{"formula": "the gas-phase dissociative electron attachment e⁻ + THF → C4H7O⁻ (SMILES [CH]1CCCO1) + H", "case": "parent molecule: tetrahydrofuran", "xc": "r²SCAN-D4//ωB97X-D3(BJ)", "remark": "not checked against measurements", "thermodynamic threshold energy at 0 K [eV]": 4.01}
{"formula": "bilayer of a-Al2O3 on top of a-SiO2", "case": "Si atom (bonded to 4 O at 1.58 to 1.81 Å; 2.8 Å from the defect's centre; 0.4 Å into the amorphous SiO2 from the interface) at an O vacancy (charge +2; 1.7 Å into the amorphous SiO2 from the interface) in a stack", "xc": "PBEsol ΔSCF on HSE06 geometries", "remark": "atoms' shifts narrowly missed their lab check; one small model of the interface; atoms move off their sites; not converged with the cell's size; the frozen core made Si's shifts 12% too large in test molecules", "ΔBE (Si 2p, same atom, with defect minus without) [eV]": 1.40, "Si 2p initial-state shift referenced to the same atom without the defect [eV]": 1.45, "final-state component of the Si 2p CLS vs. the same atom in the defect-free cell [eV]": -0.05}
{"formula": "platinum", "sg": "Fm-3m", "case": "free-standing [100] NW (diameter 1.01 nm), 21 atoms in one repeat length", "xc": "RPBE on rescaled PBEsol geometries", "remark": "this method missed its lab check on elements' work functions", "electron work function [eV]": 5.13}
{"formula": "free-standing (101) slab of polar orthorhombic (Pca21) ZrO2 with 8 cation layers", "case": "P along c, adsorption of 2 OH⁻ on the P+ surface and 2 H⁺ on the P− surface per 37 Å²", "xc": "one-shot HSE06 on r²SCAN+rVV10 orbitals and geometries", "remark": "not checked against measurements; it may have no barrier to the lower form; sensitive to the arrangement of H; only metastable; the k-mesh can miss a band edge", "ionization potential E_vac − E_VBM at the positively polarized surface [eV]": 6.40, "VBM depth below the vacuum level of the negative polar face [eV]": 6.15, "E_vac − E_CBM at the positive polar face [eV]": 1.40, "electron affinity of the negative polar surface [eV]": 1.16, "theoretical band gap (counting any surface states) [eV]": 4.99}
{"formula": "bare Ru(0001)", "case": "band of the Al-Cl stretch of Cl bonded to Al and Ru (one mode per cell) at the reacting site after the step AlCl3 → AlCl2* + Cl*, 1.0 nm² cell", "xc": "rev-vdW-DF2", "remark": "the product may have lower forms", "mean bond distance of the stretching bonds [angstrom]": 2.283}
{"formula": "aqueous conversion of [Ti(C5H7O2)(OH)(H2O)3]²⁺ (octahedral, singlet, ligand bound by 2 carbonyl O) to [TiO(C5H8O2)(H2O)3]²⁺ (octahedral, singlet, ligand bound by 2 carbonyl O, protonated at C)", "case": "balanced by liquid water; ligand, in any protonation state: acetylacetonate", "xc": "LC-ωPBE-D3(BJ)/SMD//B3LYP-D4 with no outer waters", "remark": "not checked against measurements", "standard Gibbs energy difference (products − reactants) at 25 °C [kJ/mol]": -5.5}
{"formula": "surface reaction AlH(CH3)2Cl* + Ti(CH3)Cl2* ⟶ Al(CH3)2Cl* + TiH(CH3)Cl2* on the Al-terminated Al3Ti(110) slab", "xc": "rev-vdW-DF2", "remark": "this method missed its lab check; the program warned about an electronic state; only an estimate, as no saddle converged", "ETS − EIS, with the reactants adsorbed separately as the initial state [eV]": 0.96}
{"formula": "the gas-phase dissociative ionization e⁻ + AuMe(CNMe) → Au(CNMe)⁺ + CH3 + 2 e⁻", "case": "CNMe: methyl isocyanide", "xc": "r²SCAN-D4//ωB97X-D3(BJ)", "remark": "not checked against measurements", "thermodynamic threshold energy at 0 K [eV]": 9.90}
{"formula": "defect complex of N_O and F near the interface of amorphous Al2O3 on amorphous InGaZnO4", "case": "6.5 Å into the a-InGaZnO4 from interface 1", "xc": "DFT-r2SCAN", "remark": "one site in one model; one charge is only metastable; the glass itself may hold the carrier; includes a wider rearrangement of the stack; the same calculation in HSE06 missed its lab check", "(0/-1) charge transition level above the a-InGaZnO4 VBM [eV]": 1.74}
{"formula": "gas-phase reaction ZnH(tBu) → ZnH2 + Me2C=CH2", "xc": "PBE0-D3(BJ)", "remark": "not checked against measurements", "enthalpy of activation, ΔH‡, at T = 298 K for one step [kJ/mol]": 181.1, "STS − S_reactants at 298 K and 1 bar, single step [J/(mol K)]": 7}
{"formula": "amorphous InGaZnO4 of low density (5.24 g/cm³)", "case": "O vacancy (charge +1; the missing O was bonded to 2 In and 1 Ga; nearest metals Ga at 1.8 Å, In at 2.3 Å, In at 2.4 Å, Ga at 3.2 Å and In at 3.4 Å)", "xc": "DFT-HSE06", "remark": "not checked against measurements; a learned potential made the glass", "energy relative to the average of the two neighboring charge states (positive if this form is never stable) [eV]": 0.11}
{"formula": "amorphous Al2O3 with 7.2 OH per nm²", "case": "reaction C6H5S* + H2 → PhSH + H* at a full inhibitor layer of benzenethiol (bound by PhSH + OH* → C6H5S* + H2O; 2.7 per nm²), 1.11 nm² cell", "xc": "ωB97M-V//r²SCAN+rVV10", "remark": "r2SCAN+rVV10 missed its lab check on layers' densities and losses; a higher saddle may lie on the way; one patch of a glass that a learned potential made; the reference surface relaxed to a lower form; the slab has a lower form", "transition-state energy referenced to the reactants at infinite separation [eV]": 1.39}
{"formula": "[Pd(C2H3N3)(H2O)3]2+ = [Pd(C2H3N3)(OH)(H2O)2]+ + H+ (aqueous)", "case": "ligand, in any protonation state: 1,2,4-triazole", "xc": "ωB97M-V/SMD//B3LYP-D4 with 12 explicit outer waters plus a DLPNO-CCSD(T) correction found without them", "remark": "the same calculation in ωB97M-V/SMD missed its lab check; the method's mean absolute error on like measurements is 1.9 log units", "pKa (25 °C)": 3.7}
{"formula": "gas-phase dissociation InH3(py) → InH2(py) + H", "case": "py: pyridine", "xc": "ωB97M-V//ωB97X-D3(BJ)", "remark": "not checked against measurements", "bond dissociation energy D_0 [eV]": 3.18}
{"formula": "freestanding 6-cation-layer (100) slab cleaved from bulk C2/m β-Ga2O3", "case": "indices based on a 12.2 × 3.0 × 5.8 Å unit cell, 2×1 supercell, coverage of 2 NH3 per 35 Å² on each side", "xc": "PBEsol on r²SCAN+rVV10 geometries", "remark": "not checked against measurements", "surface energy per unit area (mean of both faces, relative to the crystal and free NH3 at 0 K) [J/m²]": 0.04, "energy relative to the bulk β (C2/m) phase and free NH3 at 0 K [meV per cation]": 7.9, "adsorption energy per NH3 relative to the bare film (negative if favorable) [eV]": -0.603}
{"formula": "iridium", "sg": "Fm-3m", "case": "Nb_Ir at the ISF on the (111) plane", "xc": "DFT-r2SCAN", "remark": "this method missed its lab check", "Δγ per 1% of sites (dilute random solution estimate) [mJ/m²]": -27.3}